Task: estimate the r2SCAN+rVV10 result for Rb2AuTaTe4 in Fddd.
Answer: principal EFG component V_zz at the Au site -15.0 ×10²¹ V/m² and gold electric field gradient (EFG) asymmetry parameter 0.15

Q: What does r2SCAN + SOC give for Ag₂Cr₂PS₆ in No. 12?
A: The anisotropy constant K is 0.017 MJ/m³.